DFT results

Task: estimate the LDA result for an antiparallel bilayer of MoGe2N4 sliding from AbBcBbA BaAcAaB to AbBcBbA CbBaBbC stacking (sites lettered from the bottom, anions in capitals) (remark: not checked against measurements; the LDA lacks long-range dispersion).
Answer: interlayer binding energy (in AbBcBbA BaAcAaB stacking) 13.15 meV/Å²

Q: What does LDA give for HfO2:Y,Ce (P21/c monoclinic), Y on 6.25% and Ce on 3.12% of cation sites, compensating vacancies on 1.56% of O sites (stress-free, one quasi-random Hf29Y2CeO63 cell)?
A: The mean static permittivity (at fixed strain) is 18.0, the lowest principal static permittivity (at fixed strain) is 15.3, the middle principal static permittivity (at fixed strain) is 18.7 and the highest principal static permittivity (at fixed strain) is 20.1.